{"formula": "amorphous indium gallium oxide with an atomic In:Ga ratio of 1:1", "case": "O atom (neighbours Ga at 1.97 Å (which has 5 O), In at 2.13 Å (6 O), In at 2.19 Å (6 O); 2.42 Å from the defect) at interstitial H (charge -1; as H on metal; nearest metals Ga at 1.6 Å, Ga at 2.0 Å, Ga at 2.8 Å, In at 3.2 Å and In at 3.2 Å)", "xc": "LAK ΔSCF on r²SCAN geometries", "remark": "not checked against measurements; a learned potential made the glass; usually not the lowest form at this charge; without the cell's charged background, about 0.2 eV higher per unit of positive charge", "O 1s core-level binding energy shift relative to the O average in the defect-free film [eV]": -0.40}